Computed values

Crystal; Functional; Si-C distance in the transition state (breaking bond) [Å]; Magnitude of the transition state's imaginary frequency (rigid slab) [cm-1]; Net Bader charge on the adsorbate in the transition state [e]; Zero-point correction to the forward barrier [eV]
reaction Si(CH3)(N(C(CH3)(NCH3))(CH3))* → SiN(C(CH3)(NCH3))(CH3)* + CH3* on Ni(111); rev-vdW-DF2; 2.48; 121; 0.44; -0.03
reaction Si(CH3)2(N(C(CH3)(NCH(CH3)2))(CH(CH3)2))* → Si(CH3)(N(C(CH3)(NCH(CH3)2))(CH(CH3)2))* + CH3* on Co(0001); rev-vdW-DF2; 2.32; 182; -0.44; -0.10
the reaction cyclo[CH(SiCl2)CHCHCHCH]* → (Cp)* + SiCl2* on Mo/Si-terminated tetragonal MoSi2(110); rev-vdW-DF2; 2.83; 60; -0.49; -0.02